With DFT-PBEsol, we obtain for Co4RhNiAl6 (Imm2) (-0.5% [001] uniaxial strain) a net magnetic moment of 0.06 μB per atom.
With HSE12s, we obtain for U3O8 (Cmmm) (started as Cmmm) a net magnetic moment of 0.18 μB per atom.
Calculations on FeCo4Ga3 (R-3m) (-3% equibiaxial strain in (0001)) with DFT-r2SCAN yield a net magnetic moment of 0.74 μB per atom.
With DFT-r2SCAN, we obtain for Co2Cu4AgMg (Pmm2) a net magnetic moment of 0.41 μB per atom.
Calculations on Mn3Co2PtNi2 (Fmm2) (+2.4% equibiaxial strain in (001)) with DFT-r2SCAN (remark: doubtful: it relaxed to a cell whose proportions differ from the given one's by over 8%) yield a net magnetic moment of 0.00 μB per atom.
Calculations on LaTiAl2O6 (P-3m1) (fixed LaLuAl2O6 cell) with MS0 yield a net magnetic moment of 0.10 μB per atom.
Calculations on H2FeO2 (C2/m) (fixed H2MnO2 cell) with rev-vdW-DF2 yield a net magnetic moment of 0.00 μB per atom.
With DFT-r2SCAN, we obtain for Zr2FeIn3 (P63/mmc) (remark: not the ground state) a net magnetic moment of 0.70 μB per atom.
Calculations on CoNi2Rh3Al6 (Pm) with DFT-HSE06 yield a net magnetic moment of 0.08 μB per atom.
Calculations on MnCr4Al (F-43m) (on the lattice of WCr4Al) with DFT-PBEsol yield a net magnetic moment of 0.23 μB per atom.
With r²SCAN-L, we obtain for Pu2Pt2Ge (P4/mbm) (remark: not the ground state) a net magnetic moment of 1.98 μB per atom.
With DFT-PBEsol, we obtain for Mn4Co2SnSi (P-4m2) (remark: doubtful) a net magnetic moment of 0.75 μB per atom.